1. amorphous Al₂O₃ surface at a coverage of 7.2 OH per nm², surface Al atom (bonded to 4 O, and to O of the adsorbate; 1.1 Å below the adsorbate-free surface's top heavy atom) beside intact adsorbed Hf(MeCp)2Me(OMe), coverage 0.45 × 10¹⁴ cm⁻²: PBEsol ΔSCF on r²SCAN+rVV10 geometries (remark: its lab check passed, but had no case like this; one small patch, and a learned potential made the glass; the surface is metastable, as it has a lower form; a bond of the surface opens) core-level Al 2p3/2 binding-energy shift (relative to the substrate's own line) 0.28 eV